DFT results

compound	space group	system	functional	remark	ΔE_f [eV]
monoclinic In4Se3S	Pm	neutral indium self-interstitial, 32-site supercell, all Δμ = 0 relative to the elemental phases	r2SCAN+D3(BJ)	doubtful	1.9
tetragonal Sr2Ir4InSb3	P-4m2	neutral vacancy on the antimony sublattice (5-fold site), 40-site supercell, all Δμ = 0 relative to the elemental phases	r2SCAN-L	doubtful: it includes the strain energy of another functional's geometry	3.0
tetragonal HfTiSb	P4/nmm	neutral vacancy on the hafnium sublattice, 24-site supercell, all Δμ = 0 relative to the elemental phases	DFT (r2SCAN)	-	1.8
monoclinic MgCrP2O7	C2	neutral vacancy on the oxygen sublattice (site 4 of 4), 33-site supercell, all Δμ = 0 relative to the elemental phases	hybrid DFT (HSE06)	-	4.5
trigonal Sn3Ge2Si3	P3m1	neutral germanium self-interstitial, 32-site supercell, all Δμ = 0 relative to the elemental phases	DFT (PBEsol)	doubtful	2.3
orthorhombic ScPtZn	Cmcm	neutral platinum on the scandium site, 36-site supercell, all Δμ = 0 relative to the elemental phases	DFT (r2SCAN)	-	2.1
rhombohedral NiAgAl3	R3m	neutral vacancy on the nickel sublattice, 35-site supercell, all Δμ = 0 relative to the elemental phases	DFT (r2SCAN)	-	0.9
triclinic In3Ga3AlAs7	P1	neutral aluminum on the arsenic site (site 5 of 7), 28-site supercell, all Δμ = 0 relative to the elemental phases	DFT-LDA	doubtful: it includes the strain energy of another functional's geometry	2.2